Simulation summary

With AM05, we obtain for CoPt2Al4 (space group R-3m) (+2.4% isotropic strain within the (0001) plane) a volume of 14.9 Å³/atom.